DFT results

formula & space group & theory & result \\
\hline
Ba$_{6}$PdS$_{5}$ & No. 12 & r2SCAN+rVV10 & mean on site force constant (Ba) 68 N/m; mean on site force constant (Pd) 31 N/m; mean on site force constant (S) 60 N/m \\
K$_{2}$ZrF$_{6}$ & No. 15 & DFT-r2SCAN & mean on site force constant (K) 45 N/m; mean on site force constant (Zr) 448 N/m; mean on site force constant (F) 113 N/m \\
CoNiSi$_{4}$ & No. 123 & DFT-r2SCAN & mean on site force constant (Co) 274 N/m; mean on site force constant (Ni) 225 N/m; mean on site force constant (Si) 186 N/m \\
La$_{3}$CrWO$_{6}$S$_{3}$ & No. 176 & DFT-r2SCAN & mean on site force constant (La) 147 N/m; mean on site force constant (Cr) 198 N/m; mean on site force constant (W) 645 N/m; mean on site force constant (O) 200 N/m; mean on site force constant (S) 128 N/m \\
AgScP2O7 & C2 & DFT-r2SCAN & mean on site force constant (Ag) 71 N/m; mean on site force constant (Sc) 242 N/m; mean on site force constant (P) 987 N/m; mean on site force constant (O) 353 N/m \\
CaAgTaS$_{4}$ & No. 63 & r2SCAN+rVV10 & mean on site force constant (Ag) 45 N/m; mean on site force constant (Ca) 83 N/m; mean on site force constant (Ta) 424 N/m; mean on site force constant (S) 139 N/m \\
V3Co20B6 & Fm-3m & DFT-r2SCAN & mean on site force constant (V) 128 N/m; mean on site force constant (Co) 205 N/m; mean on site force constant (B) 181 N/m \\
Cs$_{2}$V$_{5}$O$_{13}$ & No. 107 & r2SCAN+U & mean on site force constant (Cs) 29 N/m; mean on site force constant (V) 739 N/m; mean on site force constant (O) 260 N/m \\
LaGaIrO$_{6}$ & No. 163 & DFT-r2SCAN & mean on site force constant (La) 124 N/m; mean on site force constant (Ga) 250 N/m; mean on site force constant (Ir) 756 N/m; mean on site force constant (O) 208 N/m \\
NaCrF$_{6}$ & No. 62 & r2SCAN+U & mean on site force constant (Na) 45 N/m; mean on site force constant (Cr) 719 N/m; mean on site force constant (F) 158 N/m \\
Cs$_{2}$LiNbS$_{4}$ & No. 2 & r2SCAN+rVV10 & mean on site force constant (Cs) 28 N/m; mean on site force constant (Li) 42 N/m; mean on site force constant (Nb) 428 N/m; mean on site force constant (S) 122 N/m \\
LuBiO3 & R3c & DFT-r2SCAN & mean on site force constant (Lu) 251 N/m; mean on site force constant (Bi) 189 N/m; mean on site force constant (O) 147 N/m \\
AgRh(PO4)2 & P-1 & DFT-r2SCAN & mean on site force constant (Ag) 154 N/m; mean on site force constant (Rh) 591 N/m; mean on site force constant (P) 809 N/m; mean on site force constant (O) 319 N/m \\
CuCoAlO4 & P4122 & r2SCAN+U & mean on site force constant (Cu) 307 N/m; mean on site force constant (Co) 212 N/m; mean on site force constant (Al) 300 N/m; mean on site force constant (O) 235 N/m \\
Cs$_{2}$CO$_{3}$ & No. 14 & DFT-r2SCAN & mean on site force constant (Cs) 38 N/m; mean on site force constant (C) 837 N/m; mean on site force constant (O) 342 N/m \\
Rb$_{2}$NaRhCl$_{6}$ & No. 164 & r2SCAN+rVV10 & mean on site force constant (Rb) 23 N/m; mean on site force constant (Na) 57 N/m; mean on site force constant (Rh) 321 N/m; mean on site force constant (Cl) 81 N/m \\
AgMn$_{2}$InS$_{4}$ & No. 121 & DFT-r2SCAN & mean on site force constant (Ag) 46 N/m; mean on site force constant (Mn) 108 N/m; mean on site force constant (In) 159 N/m; mean on site force constant (S) 129 N/m \\
SrMn$_{2}$F$_{6}$ & No. 12 & r2SCAN+U & mean on site force constant (Sr) 120 N/m; mean on site force constant (Mn) 174 N/m; mean on site force constant (F) 87 N/m \\
Pb$_{2}$CdTeO$_{6}$ & No. 15 & DFT-r2SCAN & mean on site force constant (Pb) 96 N/m; mean on site force constant (Cd) 125 N/m; mean on site force constant (Te) 656 N/m; mean on site force constant (O) 171 N/m \\
Ca$_{2}$Bi$_{2}$Se$_{5}$ & No. 164 & r2SCAN+rVV10 & mean on site force constant (Ca) 80 N/m; mean on site force constant (Bi) 92 N/m; mean on site force constant (Se) 79 N/m \\
Gd(SO$_{4}$)Cl & No. 14 & DFT-r2SCAN & mean on site force constant (Gd) 173 N/m; mean on site force constant (S) 1251 N/m; mean on site force constant (Cl) 66 N/m; mean on site force constant (O) 372 N/m \\
Ag$_{2}$GaBSe$_{4}$ & No. 82 & DFT-r2SCAN & mean on site force constant (Ag) 48 N/m; mean on site force constant (Ga) 148 N/m; mean on site force constant (B) 175 N/m; mean on site force constant (Se) 152 N/m \\
Ca$_{2}$MgSe$_{3}$ & No. 71 & DFT-r2SCAN & mean on site force constant (Ca) 85 N/m; mean on site force constant (Mg) 43 N/m; mean on site force constant (Se) 86 N/m \\
MgFeScO4 & Imma & r2SCAN+U & mean on site force constant (Mg) 174 N/m; mean on site force constant (Fe) 291 N/m; mean on site force constant (Sc) 280 N/m; mean on site force constant (O) 200 N/m \\